When body-centered tetragonal In is calculated with BEEF-vdW, the K_0 is 30 GPa. In experiments on it, the bulk modulus is 41.1 GPa (tetragonal, 298 K).